First-principles data

Ti2AlN (P63/mmc), Ru migration by the vacancy mechanism, on Al's site, paired with a vacancy of Al; optB86b-vdW on r2SCAN geometries (remark: the same calculation in r2SCAN missed its lab check; diffusion in real samples may be far faster); Ea for diffusion, equilibrium cv, vs. bulk Al: 3.93 eV
wurtzite GaN, (0001) film at -1% biaxial strain; DFT-PBEsol (remark: not checked against measurements); thickness-extensional coupling factor squared, k_t²: 1.0 %
amorphous Ga-Zn oxide (Ga:Zn = 1:5), Ga atom (neighbours O at 1.78, 1.89, 1.89 and 1.90 Å; nearest metal Zn at 2.79 Å; 4.5 Å from the defect) at an O vacancy holding one H (charge 0; as H on metal; the missing O was bonded to 5 Zn; nearest metals Zn at 2.0 Å, Zn at 2.2 Å, Zn at 2.2 Å, Zn at 2.4 Å and Zn at 2.4 Å); DFT-r2SCAN (remark: a learned potential made the glass; it may ionize in a larger cell; this form is never the stable one in HSE06); spin-up minus spin-down s-electron count in the atomic PAW sphere: 0.008 electrons; p-electron spin moment of the atom within its PAW sphere: 0.007 electrons; d spin density integrated over the atom's PAW sphere: 0.000 electrons
As on Ga's site near the interface of Al2O3 on As-terminated In0.5Ga0.5As(001), 8.4 Å into the In0.5Ga0.5As from interface 2, the lower As-terminated (001) face of In0.5Ga0.5As against Al2O3, at a site bonded to 4 As; TASK (remark: one site in one model; the same calculation in HSE06 missed its lab check); disproportionation energy U_eff for 2 D^q → D^(q+1) + D^(q−1), q = +1: 0.32 eV
LaMg2Cu9 (No. 194), r2SCAN structure; r2SCAN + spin-orbit coupling + Boltzmann transport with a constant mean free path (remark: the same calculation in r2SCAN missed its lab check); 295 K ordinary Hall coeff. (low field, B along a, − for electrons, + for holes): 3.65 ×10⁻¹⁰ m³/C; 295 K low-field ordinary Hall coefficient (B along c, electrons negative, holes positive): -2.97 ×10⁻¹⁰ m³/C; ordinary Hall effect (OHE) coefficient averaged over orientations at 295 K (weak field, negative for electrons): 1.45 ×10⁻¹⁰ m³/C
non-crystalline InGaZnO4 formed by cooling at 3 kelvin per picosecond, In atom (bonded to 6 O; 3.57 Å from the defect) at interstitial H (charge -1; as H on metal; nearest metals Zn at 1.6 Å, Ga at 2.0 Å, Zn at 2.2 Å, Zn at 2.8 Å and Ga at 2.9 Å); DFT-r2SCAN (remark: such values missed their lab check, which had only other elements; a learned potential made the glass; usually not the lowest form at this charge); indium-115 quadrupolar coupling C_Q: 180 MHz; asymmetry ηQ of the quadrupole coupling tensor: 0.43
amorphous SiBCN containing 8 atomic percent hydrogen (modeled as Si28B24N54C8H10), reaction B-C + H2 → B-H + H-C of one molecule with one B-C bond, mean over 3 typical bonds; PBE0-D3(BJ) on r2SCAN+rVV10 geometries (remark: the same calculation in r2SCAN+rVV10 missed its lab check on reaction energies; the glass is a bond-switching model; this glass's gap and easiest reactions may be those of defects); reaction energy relative to the gas-phase molecule and the pristine glass (negative = exothermic): 0.38 eV
4H-SiC (No. 186), H_i–O_i complex, 4H polytype, charge +1, Cs symmetry, local vibrational mode: the 4th highest of 7, a bend or wag of H across its bond to C; DFT-r2SCAN; fraction of the mode's kinetic energy localized on the defect's H atom: 0.75; kinetic energy fraction of the mode localized on a C neighbor at 1.09 Å from the defect H: 0.20; angle of the mode eigenvector to the crystallographic c axis at the defect's hydrogen atom: 90 °
clean Ir(111), C atom (bonded to 3 H and Al, and to Ir of the surface) of intact adsorbed AlMeCl2, coverage 0.98 per nm²; r2SCAN ΔSCF on r2SCAN+rVV10 geometries (remark: its lab check passed, but had no case like this); BE(C 1s) relative to the Fermi edge with single-line experimental calibration: 283.56 eV
gas-phase dissociative ionization e⁻ + GaH2Ph → GaHPh + H⁺ + 2 e⁻; r2SCAN-D4//ωB97X-D3(BJ) (remark: not checked against measurements); minimum energy thermochemically required for the reaction at 0 K: 16.96 eV
a shorted capacitor of wurtzite Al0.67Sc0.33N (0001) between Ta-ended TaN(111) electrodes, 8 cation planes thick, ordered alloy with zigzag chains of the rarer cation, rock-salt TaN strained to fit the film, abrupt single-domain model; PBEsol on r2SCAN+rVV10 geometries (remark: the same calculation in r2SCAN+rVV10 missed its lab check; the electrode is strained by up to 5.4%; a band edge is near the Fermi level in r2SCAN+rVV10, so carriers may spill into the film; includes any change in the interface's bonding); electron barrier change ΔΦn upon polarization switching (away from the electrode minus toward it): 0.66 eV
reaction Pt(CH3)2(cod)(g) + SiCl4(g) → PtSi(s) + 2 CH2CHCCH(g) + 2 CH3(g) + 4 HCl(g), cod: 1,5-cyclooctadiene; ωB97M-V with measured sublimation enthalpies and rev-vdW-DF2's formation energy of the solid (remark: this method missed its lab check); 298 K reaction enthalpy: 9.34 eV
isolated neutral O–Te atom pair, lowest electronic state found; scalar-relativistic r2SCAN; HOMO energy at 0.5 Å: -3.65 eV; HOMO energy at 0.6 Å: -3.23 eV; HOMO energy at 0.7 Å: -4.13 eV; HOMO energy at 0.8 Å: -4.34 eV; HOMO energy at 0.9 Å: -3.87 eV; HOMO energy at 1 Å: -4.90 eV
bixbyite In2O3 (No. 206), Ni_In, charge -1, spin 1, on the In site with 6 O at a mean 2.18 Å, about S6 symmetry, nucleus: Ni with 6 O at 2.15 Å, part of the defect and with the most spin; PBEsol on HSE06 geometries; ∫(ρ↑ − ρ↓) dV over the atom's Voronoi cell: 1.637 electrons
bare (10-10) surface of β-Si3N4, etch step *NH + HBr(g) → Br (on 1 Si) + *NH-H (HBr splitting its H-Br bond; once the site has reacted with 1 HBr), 1.32 nm² cell; r2SCAN+rVV10 (remark: charges from the smooth valence density); overall Bader (AIM) charge on the atoms of gas-phase origin at the TS geometry: 0.05 e
amorphous In-Zn oxide (In:Zn = 2:1), Zn atom (bonded to 5 O; 2.79 Å from the defect) at interstitial H (charge -1; as a hydroxyl; nearest metals In at 2.6 Å, Zn at 2.7 Å, In at 2.7 Å, In at 2.7 Å and Zn at 2.8 Å); DFT-r2SCAN (remark: not checked against measurements; a learned potential made the glass; it may ionize in a larger cell; metals trap two of the electrons, and in HSE06 such forms are almost never as stable as charge +1; without the cell's charged background, about 0.2 eV higher per unit of positive charge; with the core hole its sign may differ); Zn 1s BE shift (initial state only) vs. mean Zn BE of the defect-free film: -0.55 eV; initial-state ΔBE(Zn 1s) vs. the same atom without the defect: 0.07 eV
diamond (C), As_C–H_i complex, in its lowest form at each charge; DFT-r2SCAN (remark: the pair may not be bound); lowest of the three principal elastic dipole components, charge +1, Fermi level pinned to the VBM (positive = lattice dilation): 34.2 eV; elastic dipole P_mid (intermediate eigenvalue, positive for outward expansion of the crystal), charge +1, EF = VBM: 36.4 eV; largest eigenvalue of the defect force-dipole tensor at charge +1, with the Fermi level at the valence band edge (positive when the defect expands the lattice): 66.0 eV
decomposition of adsorbed cyclo[CH(CH2CH3)CH2CH2CH2CH2] to adsorbed cyclo[C(CH2CH3)CH2CH2CH2CH2] and adsorbed H on Si-terminated IrSi(011) (cell axes b < a < c); RPBE//rev-vdW-DF2; ETS − E(gas-phase reactant): 1.93 eV
amorphous 3:1:1 indium-gallium-zinc oxide, O atom (bonded to 2 In and 2 Zn; 3.83 Å from the defect) at interstitial H (charge +1; as a hydroxyl; nearest metals In at 2.5 Å, Zn at 2.6 Å, In at 2.8 Å, In at 2.8 Å and Zn at 2.8 Å); DFT-r2SCAN (remark: not checked against measurements; a learned potential made the glass; includes a lasting rearrangement of the glass; without the cell's charged background, about 0.2 eV higher per unit of positive charge; with the core hole its sign may differ); O 1s BE shift (initial state only) vs. mean O BE of the defect-free film: -0.13 eV; initial-state ΔBE(O 1s) vs. the same atom without the defect: 0.12 eV
RhF on MnP-type RhSi(011), Si-terminated, in the b < a < c axis setting; rev-vdW-DF2 (remark: this method missed its lab check; a bond is so stretched that an adsorbate may be little more than its pieces); formation energy relative to Rh(s), HF(g) and H2(g): -0.05 eV
slab model of the orthorhombic Pca21 HfO2 (111) surface (free-standing, 5 cation layers), polar axis c, at -3% biaxial strain, bare, faces named by its polarization as cut; r2SCAN+rVV10 (remark: not checked against measurements; the film left that phase as it relaxed, and what it became depends on the search); vertical distance from cation layer 1 to cation layer 2, counted from the surface with positive bound charge: 2.974 Å; vertical distance from cation layer 2 to cation layer 3, counted from the surface with positive bound charge: 3.040 Å; vertical distance from cation layer 3 to cation layer 4, counted from the surface with positive bound charge: 3.040 Å; vertical distance from cation layer 4 to cation layer 5, counted from the surface with positive bound charge: 2.975 Å
reaction HfO(OH)(g) → HfO(g) + OH(g); B2GP-PLYP-D3(BJ)//ωB97X-D3(BJ) (remark: not checked against measurements); bond dissociation energy at 0 K: 4.69 eV
anatase TiO2 (No. 141), H_i, charge +1, Cs symmetry, local vibrational mode: the 2nd highest of 2, a bend or wag of H across its bond to O; DFT-r2SCAN (remark: may lie within the host's longitudinal optical band); fraction of the mode's kinetic energy localized on the defect's H atom: 0.82; fraction of the mode's kinetic energy on one O atom 0.98 Å from the defect H atom: 0.05; angle of the mode eigenvector to the crystallographic c axis at the defect's hydrogen atom: 89 °
amorphous SiOCN with 11% H (modelled as Si40O40N18C10H14), one Cl2 molecule; transition-state theory on PBE0-D3(BJ) on r2SCAN+rVV10 geometries (remark: not checked against measurements; the glass is a bond-switching model; for the intact gas, which may also react with the glass; may be too low, as a cell with no path isn't counted; uncertain by an order of magnitude or more; a real film may be far more permeable); lg P at 200 °C (permeability P in mol/(m·s·Pa), dilute permeant, median over 2 cells): -20.8; lg P at 400 °C (permeability P in mol/(m·s·Pa), dilute permeant, median over 2 cells): -19.3
bare RuAl(110), O atom (bonded to C, and to Ru of the surface; one of 3 alike) of intact adsorbed tricarbonyl(2,3-dimethylbutadiene)ruthenium, coverage 1.00 per nm²; PBEsol ΔSCF on r2SCAN+rVV10 geometries (remark: its lab check passed, but had no case like this; at best metastable, as a reacted form is lower); BE(O 1s) relative to the Fermi edge with single-line experimental calibration: 531.11 eV
RhAl(110) slab with one S atom substituted at the Rh site 2.3 Å below its Al/Rh-terminated surface, S relaxes off the site; rev-vdW-DF2; vertical position of S above the clean surface's outermost atoms: -1.44 Å; off-center displacement of S: 0.97 Å; closest sulfur–aluminum contact distance: 2.40 Å; closest sulfur–rhodium contact distance: 2.46 Å; S Bader charge: -1.12 e; maximum host-atom displacement Δr_max: 0.67 Å
SrPdIn2 (No. 63), r2SCAN structure, axes a < c < b; r2SCAN + Boltzmann transport with a constant mean free path (remark: not checked against measurements); three-axis average of the transverse orbital MR at a field-mean free path product of 100 T nm: 2.6 %; three-axis average of the transverse orbital MR at a field-mean free path product of 1000 T nm: 49 %; longitudinal orbital MR (three-axis average, field × mean free path = 100 T nm): 0.83 %; longitudinal orbital MR (three-axis average, field × mean free path = 1000 T nm): 16 %
amorphous 2:1:2 indium-gallium-zinc oxide, Zn atom (bonded to 4 O at 1.85 to 2.05 Å), defect-free, quenched sample 2; DFT-r2SCAN (remark: such values missed their lab check; a learned potential made the glass); nuclear quadrupole coupling constant C_Q of ⁶⁷Zn: -24.5 MHz; asymmetry ηQ of the quadrupole coupling tensor: 0.80
NH2 neutral loss (SnH2(NH2)2⁻ → SnH2(NH2)⁻, gas phase); ωB97M-V//ωB97X-D3(BJ) (remark: not checked against measurements; the ion is at best metastable); dissociation energy (T = 0 K): 1.11 eV
HCl* + O* → OH* + Cl* on the silicon-terminated (112) surface of tetragonal WSi2; harmonic transition-state theory on optB88-vdW//rev-vdW-DF2 (remark: the same calculation in rev-vdW-DF2 missed its lab check on barriers; the surface itself rearranges; a lower minimum lies just before the saddle); log10 of the forward rate constant in s⁻¹ at 200 °C, per site at unit coverages: 12.1; log10 of the forward rate constant in s⁻¹ at 300 °C, per site at unit coverages: 11.9; log10 of the forward rate constant in s⁻¹ at 400 °C, per site at unit coverages: 11.8
hydroxylated wurtzite ZnO(0001) (5.6 bridging OH/nm²), O atom (in CH4InO; bonded to H and In, and to Zn of the surface) of the adsorbed product of the step O-InMe2* + H2O → O-InMe(OH)* + CH4 (earlier: InMe3 binds at O-H and loses Me as CH4), coverage 0.92 per nm²; HSE06 ΔSCF on r2SCAN+rVV10 geometries (remark: its lab check passed, but had no case like this; the slab has an unscreened polarization field; the slab's own field lowers the top's lines by roughly 0.2 eV against the substrate's; the product may have lower forms); O 1s XPS peak position on a binding-energy scale zeroed at the adsorbate-free surface's vacuum level and calibrated with one measured line: 534.69 eV; O 1s binding energy shift relative to the substrate peak: 1.57 eV
O vacancy near the interface of SiO2 on the polar faces of GaN, 3.6 Å into the amorphous SiO2 from interface 1, the Ga face, (0001), of GaN against SiO2, at a site bonded to 2 Si; TASK (remark: one site in one model; a metastable level in HSE06; a nearby site is lower; a lower state of another sort isn't counted; the same calculation in HSE06 missed its lab check); Et − Ev (+1/0), GaN: 1.59 eV